Calculated properties

Calculations on Ca6MoO8 (I4/mmm, #139) with r2SCAN+U shifted to the HSE06 gap yield an absorption coefficient at 589 nm from direct transitions of 0.0058 per μm and a η_max of an ideal 0.5 μm thick solar cell (direct transitions only) of 1.1 %.
With r2SCAN shifted to the HSE06 gap, we obtain for BiCu7O12 (Im-3, #204) an absorption coefficient at 589 nm from direct transitions of 49 per μm and a η_max of an ideal 0.5 μm thick solar cell (direct transitions only) of 21.4 %.
Calculations on MgCr2Se4 (Fd-3m, #227) with r2SCAN shifted to the HSE06 gap yield an absorption coefficient at 589 nm from direct transitions of 0.00 per μm and a η_max of an ideal 0.5 μm thick solar cell (direct transitions only) of 12.8 %.
Calculations on Fr2LiMoI6 (Fm-3m) with r2SCAN+U+rVV10 shifted to the HSE06 gap yield an absorption coefficient at 589 nm from direct transitions of 0.00 per μm and a η_max of an ideal 0.5 μm thick solar cell (direct transitions only) of 5.1 %.
Calculations on LuUF6 (Fm-3m) with r2SCAN+U shifted to the HSE06 gap yield an absorption coefficient at 589 nm from direct transitions of 0.00 per μm and a η_max of an ideal 0.5 μm thick solar cell (direct transitions only) of 0.4 %.
Calculations on CoFeRh4S8 (F-43m, #216) with r2SCAN shifted to the HSE06 gap yield an absorption coefficient at 589 nm from direct transitions of 44 per μm and a η_max of an ideal 0.5 μm thick solar cell (direct transitions only) of 27.5 %.
With r2SCAN shifted to the HSE06 gap, we obtain for Cs2BaOsO6 (Fm-3m, #225) an absorption coefficient at 589 nm from direct transitions of 0.00 per μm and a η_max of an ideal 0.5 μm thick solar cell (direct transitions only) of 8.1 %.
With r2SCAN shifted to the HSE06 gap, we obtain for Zr6AsCl15 (Im-3m, #229) an absorption coefficient at 589 nm from direct transitions of 57 per μm and a η_max of an ideal 0.5 μm thick solar cell (direct transitions only) of 25.0 %.
With r2SCAN+rVV10 shifted to the HSE06 gap, we obtain for ZnRh2Te4 (Fd-3m, #227) an absorption coefficient at 589 nm from direct transitions of 43 per μm and a η_max of an ideal 0.5 μm thick solar cell (direct transitions only) of 7.5 %.
With r2SCAN shifted to the HSE06 gap with spin–orbit coupling, we obtain for Cs2ThAt6 (Fm-3m, #225) an absorption coefficient at 589 nm from direct transitions of 0.00 per μm and a η_max of an ideal 0.5 μm thick solar cell (direct transitions only) of 7.5 %.
Calculations on K3La3UTe8 (R-3m) with r2SCAN+rVV10 shifted to the HSE06 gap yield an absorption coefficient at 589 nm from direct transitions of 2.3 per μm and a η_max of an ideal 0.5 μm thick solar cell (direct transitions only) of 16.5 %.
With r2SCAN shifted to the HSE06 gap, we obtain for LiGaCr4Se8 (F-43m) an absorption coefficient at 589 nm from direct transitions of 17 per μm and a η_max of an ideal 0.5 μm thick solar cell (direct transitions only) of 13.4 %.
With r2SCAN shifted to the HSE06 gap, we obtain for Ba2ZnRhO6 (Fm-3m, #225) an absorption coefficient at 589 nm from direct transitions of 27 per μm and a η_max of an ideal 0.5 μm thick solar cell (direct transitions only) of 25.5 %.
With r2SCAN shifted to the HSE06 gap, we obtain for spinel Sn3N4 (Fd-3m) an absorption coefficient at 589 nm from direct transitions of 0.31 per μm and a η_max of an ideal 0.5 μm thick solar cell (direct transitions only) of 13.8 %.
Calculations on KNaCaSn (F-43m, #216) with r2SCAN shifted to the HSE06 gap yield an absorption coefficient at 589 nm from direct transitions of 43 per μm and a η_max of an ideal 0.5 μm thick solar cell (direct transitions only) of 21.7 %.
Calculations on In3AlP4 (P-43m) with r2SCAN shifted to the HSE06 gap yield an absorption coefficient at 589 nm from direct transitions of 2.0 per μm and a η_max of an ideal 0.5 μm thick solar cell (direct transitions only) of 21.1 %.